First-principles data

W2MoReS8 (Imm2), neutral S vacancy (site 1 of 4), 24-atom cell by DFT (r2SCAN) -> DOS within ~0.4 eV of EF 0.164 states/eV per atom
Pt2Pd4GeSi2 (P1), neutral Pd-on-Pt antisite (3-fold site), 27-atom cell by r2SCAN+D3(BJ)+SOC -> DOS within ~0.4 eV of EF 0.213 states/eV per atom
tetragonal ordered Ir₃In₀.₅Al₀.₅ (P4/mmm), neutral Al_Ir (next to 4 Al and 8 Ir), 32-atom simulation cell by DFT (PBEsol) -> DOS within ~0.4 eV of EF 0.953 states/eV per atom
Cu2ZnAlSe4 (I-42m), neutral Zn-on-Se antisite, 32-atom cell by r2SCAN+SOC -> DOS within ~0.4 eV of EF 0.394 states/eV per atom
orthorhombic Sr₅Ag₃ (Fmmm), neutral Srᵢ, 32-atom simulation cell by AM05 -> DOS within ~0.4 eV of EF 0.704 states/eV per atom
Mg2Sc2Co (I4/mmm) by mBEEF -> DOS within ~0.4 eV of EF 0.404 states/eV per atom, near-EF spin polarization 14.81 %, maximum atom-resolved spin moment 1.369 μB
trigonal ZrTiWTe₆ (P312) by LDA (VWN) -> DOS within ~0.4 eV of EF 0.631 states/eV per atom
rock-salt tantalum(IV) carbide (Fm3̄m), neutral Oᵢ, 32-atom simulation cell by optB88-vdW -> DOS within ~0.4 eV of EF 0.299 states/eV per atom
rhombohedral Ca₃Pd₂ (R3̄), neutral Ca_Pd, 30-atom simulation cell by r2SCAN+D3(BJ) -> DOS within ~0.4 eV of EF 0.478 states/eV per atom
orthorhombic ordered LaAl₀.₅Ga₀.₅ (Cmcm) by hybrid DFT (HSE06) -> DOS within ~0.4 eV of EF 0.455 states/eV per atom, Hill-averaged shear modulus GH 37.68 GPa, polycrystalline Young's modulus (Hill) 92.68 GPa, maximum zone-centre phonon frequency ω_max of the modelled cell 271.0 cm⁻¹, isotropic Poisson ratio (VRH) 0.230, longitudinal sound velocity vl (polycrystalline) 4.237 km s⁻¹
tetragonal LaRuRhAs₂ (I4̄m2) by DFT (r2SCAN) -> DOS within ~0.4 eV of EF 0.533 states/eV per atom
orthorhombic Y₄AlS₃ (Cmmm), O_S (site 2 of 2), 1 of 12 replaced by hybrid DFT (HSE06) -> DOS within ~0.4 eV of EF 0.301 states/eV per atom
orthorhombic Ba₂Ga₃Si (Fmmm), neutral V_Ga (site 1 of 2), 24-atom simulation cell by DFT (PBEsol) -> DOS within ~0.4 eV of EF 0.595 states/eV per atom
cubic V₃Ni (Pm3̄n), Cd_Ni, 1 of 8 replaced by AM05 -> DOS within ~0.4 eV of EF 1.352 states/eV per atom
tetragonal Pt₅GeP (P4/mmm) by TASK -> DOS within ~0.4 eV of EF 0.383 states/eV per atom
trigonal MnIr₃Al₂ (P3̄m1), Hg_Al, 1 of 12 replaced by r2SCAN+rVV10 -> DOS within ~0.4 eV of EF 0.340 states/eV per atom, near-EF spin polarization 54.50 %, maximum atom-resolved spin moment 3.793 μB
Ti2HfCN2 (P-3m1), S substituting for N (site 3 of 3), 1 in 16 by hybrid DFT (HSE06) -> DOS within ~0.4 eV of EF 0.277 states/eV per atom
Ag5AuSn4Sb4 (P-1) by DFT (PBEsol) -> DOS within ~0.4 eV of EF 0.418 states/eV per atom
TaNb3Sn8 (P422) by DFT (r2SCAN) -> DOS within ~0.4 eV of EF 0.541 states/eV per atom, mixing enthalpy with respect to I4/mcm TaSn₂ and I4/mcm NbSn₂ -0.761 meV per atom
tetragonal LaAu₄Ga₃ (P4/mmm), Pb_Ga (5-fold site), 1 of 12 replaced by hybrid DFT (HSE06) -> DOS within ~0.4 eV of EF 0.365 states/eV per atom
hexagonal Hf₄AuZnC₂ (P6̄m2), neutral V_Zn, 32-atom simulation cell by DFT (PBEsol) -> DOS within ~0.4 eV of EF 0.611 states/eV per atom
Pt7Cu2 (P-31m), Au substituting for Cu, 1 in 6 by r2SCAN+rVV10 -> DOS within ~0.4 eV of EF 1.042 states/eV per atom
orthorhombic CoNi₂Cu₃Al₆ (Cmmm) by DFT (r2SCAN) -> DOS within ~0.4 eV of EF 0.268 states/eV per atom, near-EF spin polarization -11.54 %, maximum atom-resolved spin moment 0.948 μB
Ta4AlC3 (P63/mmc), Na substituting for Ta (3-fold site), 3.12% Na by MGGAC -> DOS within ~0.4 eV of EF 0.257 states/eV per atom